TiSiO4 in #216, neutral silicon vacancy, simulation box of 24 atoms / PBEsol / calculated maximum bandgap in the neighbourhood of the Fermi energy: 3.572 eV / calculated HOMO-LUMO gap: 0.000 eV